Computed values

| compound | case | method | remark | Bader atomic charge Q of the attacked niobium centre [e] | Bader charge of the leaving oxygen [e] |
|---|---|---|---|---|---|
| vitreous Nb2O5 | reaction Nb-O + H2S → Nb-SH + H-O of one molecule with one Nb-O bond, single representative site in the absence of the molecule, bond length 1.86 Å, bond angle 145° at O, nearest neighbors 6 O for the attacked Nb and 2 Nb for the leaving O | r2SCAN+rVV10 | a learned potential made the glass | 2.87 | -1.12 |